Within BEEF-vdW, on RPBE's structures, a (310)-oriented surface of Ti$_5$C$_4$N [I4/m, #87] (slab: large) is found to have a BEEF-vdW hydrogen adsorption energy E$_{ads}$ of -0.24 eV.

Within DFT-r2SCAN, a (10$\bar{1}$3)-oriented surface of Na$_3$AgY$_4$CdF$_{18}$ [P3, #143] is found to have a surface energy per unit area of 0.70 J m⁻².

Within DFT-r2SCAN, InTi$_2$OTe$_2$ [P4/mmm, #123] is found to have a maximum magnetic moment on an individual atom of 0.66 μB, a saturation magnetization of 0.00 T, an absolute value of the spin polarization at E$_F$ of 0.00 % and an energy gain of the FM state over the most stable alternative spin configuration of -53 meV per magnetic atom.

Within r2SCAN+U, Mg$_{12}$Ni$_{23}$VO$_{36}$ [Cm, #8] is found to have an energy gain of the FM state over the most stable alternative spin configuration of -72 meV per magnetic atom.

Zn$_{15}$Hf$_{16}$GeO$_{48}$ [R3, #146] was studied in DFT-r2SCAN, where its volume equals 11.6 Å³ per atom.

The (110) surface of Co2FeAl [Fm-3m] was studied in RPBE, where its DFT-RPBE adsorption energy E$_{ads}$ of H equals -0.65 eV, its DFT-RPBE adsorption energy E$_{ads}$ of N equals -0.57 eV and its hydrogen adsorption energy minus nitrogen adsorption energy calculated with the RPBE functional equals -0.08 eV.

A (211)-oriented surface of Mg$_{13}$Hg$_4$Al$_{12}$ [I$\bar{4}$3m, #217] was studied in DFT-r2SCAN, where its surface energy per unit area equals 0.73 J m⁻².

Interstitial hydrogen (H$_{i}$) in Cu$_2$GaBTe$_4$ [I$\bar{4}$, #82] was studied in the study of a defect (r2SCAN+rVV10, against HSE06's band edges), where its ΔH$_f$ of the defect at E$_F$ = E$_{VBM}$ + E$_g$/2 in its most favorable growth limit equals 0.87 eV.

Within the study of a defect (r2SCAN, along one configuration coordinate), a substitutional phosphorus impurity at the sulfur site (PS) in KScS$_2$ [R$\bar{3}$m, #166] is found to have a room-temperature spectral width of the acceptor emission of 0.40 eV and a HR factor of the defect of 15.8.

Within DFT-r2SCAN, RhPt6Ge [I4mm] is found to have a ΔE$_f$ of -0.12 eV per atom.

Within DFT-r2SCAN, MnFeSi2 [P21] is found to have a shear modulus G of 119 GPa and a Young's modulus of elasticity of 295 GPa.

Within DFT-r2SCAN, a (110)-oriented surface of GaRh$_2$O$_6$ [P4$_2$/mnm, #136] is found to have a workfunction of 6.75 eV.

RbHf2TaN4 [P63mc] was studied in DFT-r2SCAN, where its bulk modulus B$_0$ equals 170 GPa.

Within the study of a defect (r2SCAN, against HSE06's band edges), a substitutional phosphorus impurity at the sulfur site (PS) in MgGa$_2$SeS$_3$ [Pnma, #62] is found to have a ΔH$_f$ of the defect at E$_F$ = E$_{VBM}$ + E$_g$/2 in its most favorable growth limit of 1.12 eV.

Within DFT-r2SCAN, the (010) surface of NiIrAs2Se2 [P21] (no spin) is found to have a surface energy per unit area of 0.82 J m⁻².

Ba$_3$Ga$_3$Ti$_2$NbO$_{14}$ [P321, #150] was studied in DFT-PBEsol, where its shear modulus G equals 38 GPa and its Young's modulus of elasticity equals 99 GPa.